We ran HSE06 hybrid DFT on Cu2SnTe3 (Cmc21) (+2% biaxial strain in the (001) plane, other dimensions held) (remark: doubtful) and found that its theoretical minimum direct band gap is 0.442 eV. When Ag3 As2 Na3 (R-3m) is calculated with GW (G0W0@r2SCAN), the theoretical minimum direct band gap is 0.915 eV and the median energy of optical transitions is 2.759 eV. We ran r2SCAN+SOC on YSn3N4 (P63/mmc) and found that its average volume per atom is 14.5 A^3/atom. When Bi1 Cr2 Te6 (P-31m) (spins alternating (11-20) planes) is calculated with r2SCAN meta-GGA, the D(E) averaged from about 0.4 eV below to about 0.4 eV above E_F is 0.504 states/eV per atom and the maximum site-projected spin moment is 2.801 Bohr magnetons.